Simulation summary

| compound | space group | system | theory | remark | highest phonon wavenumber at q = 0 (without LO–TO splitting) [1/cm] |
|---|---|---|---|---|---|
| Ni3SnGe2 | P6/mmm | - | PET-OMat-S (machine-learned potential) | without LO-TO splitting | 290 |
| wurtzite-derived ZnSiN2 | - | -0.5% biaxial strain in the (001) plane | r2SCAN | without LO-TO splitting | 951 |
| Au2IrIn3 | P4/mmm | - | MACE-MPA-0 (machine-learned potential) | doubtful: it relaxed to a cell whose proportions differ from the given one's by over 8%; without LO-TO splitting | 147 |
| Zn2STe | R3m | +1.8% shear strain between [0001] and [1-100] | PBEsol | without LO-TO splitting | 323 |
| LiRbGeF6 | P312 | - | PBEsol | without LO-TO splitting | 585 |
| ordered In0.2Ga0.4Al0.4As | R3m | - | PBEsol | without LO-TO splitting | 369 |
| BiTaGa2O8 | Cmmm | - | SevenNet-l3i5 (machine-learned potential) | without LO-TO splitting | 755 |
| MoN2 | P-6m2 | -3% biaxial strain in the (0001) plane, other dimensions held | PBEsol | without LO-TO splitting | 1182 |
| Al2InPAs2 | I-4m2 | - | PET-OMat-S (machine-learned potential) | without LO-TO splitting | 391 |
| CuIn | P63/mmc | - | PBEsol | without LO-TO splitting | 252 |
| RhV | Cmmm | - | vdW-DF | without LO-TO splitting | 292 |
| Al2Ag2La | I4/mmm | - | PET-OMAD-S (machine-learned potential) | doubtful: it relaxed to a cell whose proportions differ from the given one's by over 8%; without LO-TO splitting | 343 |